Computed values

Bi2GaHf6 in P-62m by PBEsol → mean density of states in a window of roughly ±0.4 eV centred on EF 0.409 states/eV per atom
AgAu3Sr2 in Cm, Va_Ag^0 center, 24-atom simulation cell by PBEsol → mean density of states in a window of roughly ±0.4 eV centred on EF 0.333 states/eV per atom
Hf15Te10Br2 in Cm, middle dopant pair by HSE06 → mean density of states in a window of roughly ±0.4 eV centred on EF 0.412 states/eV per atom
Zr2Al4C5 in R-3m by LDA → mean density of states in a window of roughly ±0.4 eV centred on EF 0.169 states/eV per atom
PtRh9Ru2 in P4/mmm by vdW-DF2 → mean density of states in a window of roughly ±0.4 eV centred on EF 1.267 states/eV per atom
Co3Ni4Cu in P4mm, Rh substituting for Co (next to 8 Co and 4 Cu), 8.33% Rh by PBEsol → mean density of states in a window of roughly ±0.4 eV centred on EF 1.213 states/eV per atom, DOS spin polarization near EF -58.68 %, total magnetization of the cell 28.32 μ_B, largest local magnetic moment (spin contribution) 1.737 μ_B
InAu3 in Pm-3m, In_Au^0 center, 32-atom simulation cell by HSEsol (remark: doubtful) → mean density of states in a window of roughly ±0.4 eV centred on EF 0.290 states/eV per atom
GaIn4Te4Se in Imm2 by r²SCAN → mean density of states in a window of roughly ±0.4 eV centred on EF 0.413 states/eV per atom